First-principles data

According to RPBE, a sulfur vacancy paired with a hydrogen interstitial defect in 2H-molybdenum disulfide in P6_3/mmc (2H polytype, at the measured lattice, charge -1, C3v symmetry) has a mean distance from H to 3 Mo neighbours (for the defect's H) of 2.041 Å.